Computed values

r2SCAN+rVV10 gives a neutral vacant Fe site in tetragonal Mn2FeGaC (P4/mmm) (30-atom simulation cell) a DOS within ~0.4 eV of E_F of 0.454 states/eV per atom, a near-E_F spin polarization of -25.83 %, a total magnetic moment per cell of 48.3 μB and a largest single-site spin moment (m_max) of 3.192 μB.
rVV10 gives Ag substituting for vanadium (6-fold site) in tetragonal V3B2 (P4/mbm) (1 of 18 replaced) a DOS within ~0.4 eV of E_F of 0.462 states/eV per atom.
rMS-RPBEl predicts that a neutral vacant Pd site (10-fold site) in monoclinic BaPt4Pd8 (C2/m) (26-atom simulation cell) has a DOS within ~0.4 eV of E_F of 1.201 states/eV per atom.
WC gives a neutral vacant Si site (8-fold site) in trigonal Hf5Si4 (P-31m) (54-atom simulation cell) a DOS within ~0.4 eV of E_F of 0.475 states/eV per atom.
rMS-RPBEl gives Ge substituting for Ga (site 2 of 3) in Y2Pt3PdGa4 (C222) (1 in 12) a DOS within ~0.4 eV of E_F of 0.497 states/eV per atom.
r²SCAN predicts that Ga substituting for Ge in tetragonal HfTa2Ge2 (P4/mbm) (1 of 12 replaced) has a DOS within ~0.4 eV of E_F of 0.265 states/eV per atom.
r²SCAN predicts that Te substituting for Se (site 1 of 3) in monoclinic MgZr4Se8 (C2/m) (1 of 16 replaced) has a DOS within ~0.4 eV of E_F of 0.402 states/eV per atom.
HISS gives Cd substituting for Pd in B2 PdAl (1 of 16 replaced) a DOS within ~0.4 eV of E_F of 0.254 states/eV per atom.
LDA gives paramontroseite vanadium dioxide a DOS within ~0.4 eV of E_F of 0.600 states/eV per atom, a near-E_F spin polarization of 67.56 % and a largest single-site spin moment (m_max) of 0.754 μB.
PBEsol predicts that a neutral Pt-on-La antisite defect in tetragonal La2Pt4Ga3Al (P-4m2) (30-atom simulation cell) has a DOS within ~0.4 eV of E_F of 0.584 states/eV per atom.
r²SCAN gives orthorhombic Y7Ni2TeSe (Imm2) a DOS within ~0.4 eV of E_F of 0.833 states/eV per atom and a mixing enthalpy with respect to Imm2 Y7Ni2Te2 and Imm2 Y7Ni2Se2 of 1.953 meV per atom.
r²SCAN gives a neutral O interstitial in SrInBi2 (P4/mmm) (32-atom cell) a DOS within ~0.4 eV of E_F of 0.436 states/eV per atom.
HSE06 gives a sheet of Zr2TiTe6 (remark: doubtful) a DOS within ~0.4 eV of E_F of 0.202 states/eV per atom.
SG4 gives hexagonal Ba2Au6Ge3 (P-62m) a DOS within ~0.4 eV of E_F of 0.413 states/eV per atom.
PBEsol predicts that rhombohedral HfTaC2 (R-3m) has a DOS within ~0.4 eV of E_F of 0.267 states/eV per atom.
LDA gives tetragonal La5GeSe4 (I4/m) a DOS within ~0.4 eV of E_F of 0.446 states/eV per atom.
r2SCAN+SOC gives Ti substituting for Mo (site 3 of 4) in cubic Nb3Mo13 (Pm-3m) (1 of 26 replaced) a DOS within ~0.4 eV of E_F of 0.512 states/eV per atom.
r2SCAN+SOC gives Ti substituting for Np in Th3P4-type Np3As4 (Ti doping level: 16.7%) a DOS within ~0.4 eV of E_F of 0.714 states/eV per atom, a total magnetic moment per cell of 14.88 μB, a largest single-site spin moment (m_max) of 3.198 μB and a maximum absolute site-resolved orbital moment m_orb of 1.893 μB.
HSEsol predicts that a neutral N interstitial in Pd6InSb (P-6m2) (24-atom cell) has a DOS within ~0.4 eV of E_F of 0.301 states/eV per atom.
r²SCAN gives Zr4CS (P2/m) a DOS within ~0.4 eV of E_F of 0.608 states/eV per atom, a shear modulus (VRH average) of 62.97 GPa, a VRH-averaged elastic modulus E of 161.7 GPa, a polycrystalline Poisson's ratio ν (Hill average) of 0.284, a longitudinal wave velocity of the polycrystalline aggregate of 5.896 km/s and a transverse elastic wave velocity in the polycrystal of 3.237 km/s.
r2SCAN+rVV10 gives a neutral Ir vacancy (site 2 of 3) in Sc3Ir2Co (P-3m1) (36-atom cell) a DOS within ~0.4 eV of E_F of 0.433 states/eV per atom, a near-E_F spin polarization of -4.63 %, a total magnetic moment per cell of 2.921 μB and a largest single-site spin moment (m_max) of 1.358 μB.
HSE06 gives orthorhombic WMoRuPt (Pmmm) a DOS within ~0.4 eV of E_F of 0.436 states/eV per atom.
HSEsol predicts that La substituting for Y in tetragonal YZn2Ga2 (I4/mmm) (La doping level: 20%) (remark: doubtful: differences from other cells or methods may come from unequal k-meshes, smearings or other settings) has a DOS within ~0.4 eV of E_F of 0.217 states/eV per atom.
AM05 predicts that a neutral vacant Cu site in cubic NbPtCu4 (F-43m) (24-atom simulation cell) (remark: doubtful: the average over energy may be far from the value at the Fermi level itself, and can even change the other way) has a DOS within ~0.4 eV of E_F of 0.466 states/eV per atom.